{"compound": "Hf4Ti2PdSb", "space_group": "No. 6", "method": "PET-OMat-S (machine-learned potential)", "mean atomic volume [Å³/atom]": 19.6}
{"compound": "Ge7Sb", "space_group": "No. 160", "method": "HSE06", "remark": "doubtful", "mean atomic volume [Å³/atom]": 20.5}
{"compound": "Rb2AgCoCl6", "space_group": "No. 164", "method": "PET-OMat-S (machine-learned potential)", "mean atomic volume [Å³/atom]": 29.2}
{"compound": "Sb4SeSTe4", "space_group": "No. 6", "method": "r²SCAN+D3(BJ)", "mean atomic volume [Å³/atom]": 30.8}
{"compound": "InGa2Al2P3Sb2", "space_group": "No. 5", "method": "PBEsol", "mean atomic volume [Å³/atom]": 24.5}
{"compound": "RhCo6Ni", "space_group": "No. 123", "method": "PET-OMat-S (machine-learned potential)", "mean atomic volume [Å³/atom]": 11.4}
{"compound": "GeSi3C3Sn", "space_group": "No. 38", "method": "PBEsol", "mean atomic volume [Å³/atom]": 13.9}
{"compound": "Ti3Ni2Al", "space_group": "No. 123", "method": "EAM (force field)", "mean atomic volume [Å³/atom]": 15.3}
{"compound": "Sn2TeSe6", "space_group": "No. 12", "method": "PET-OMat-S+D3(BJ) (machine-learned potential)", "mean atomic volume [Å³/atom]": 26.1}
{"compound": "Hf2Au2In", "space_group": "No. 136", "method": "r2SCAN", "mean atomic volume [Å³/atom]": 19.9}
{"compound": "Li3AgCu2P2S8", "space_group": "No. 5", "method": "HSE06", "mean atomic volume [Å³/atom]": 19.2}
{"compound": "VCo2B4", "space_group": "Immm", "method": "r2SCAN", "mean atomic volume [Å³/atom]": 7.7}